DFT results

* silicon (Si) [Fd-3m], interstitial Mg in the core of the full 60° dislocation, Burgers vector 1/2⟨110⟩, line along ⟨110⟩, glide plane (111), core structure: glide set, with a 5/7 ring and its core atoms paired along the line, one defect per 15.4 Å of line: r²SCAN distance from Mg to its nearest atom (at the core, charge 0) 2.56 Å, Löwdin charge of Mg (at the core, charge 0) 1.39 e, distance of its best site from the core's centre (charge 0) 2.5 Å, excess Voronoi volume of its best site in the clean core (charge 0) 3.0 %
* elemental silver (Ag) [Fm-3m], substitutional Mg on the Ag site at the 1/2⟨110⟩ edge dislocation, Burgers vector b = 1/2⟨110⟩, ξ = ⟨112⟩, glide on (111), linear defect density of 1 per 9.9 Å: GGA-PBEsol distance from Mg to its nearest atom (at the core) 2.78 Å, Löwdin charge of Mg (at the core) 0.93 e, distance of its best site from the core's centre 4.8 Å, excess Voronoi volume of its best site in the clean core 5.6 %
* silicon carbide (SiC) [P6_3mc], Mg replacing Si at an edge-type threading dislocation with an a-type Burgers vector, 4H, Burgers vector b = 1/3⟨11-20⟩, dislocation line ∥ [0001], (1-100) glide plane, most stable core found, one defect every 10.1 Å along the dislocation: r²SCAN distance from Mg to its nearest atom (at the core, charge 0) 2.18 Å, Löwdin charge of Mg (at the core, charge 0) 1.53 e, distance of its best site from the core's centre (charge 0) 0.9 Å, excess Voronoi volume of its best site in the clean core (charge 0) 36.3 %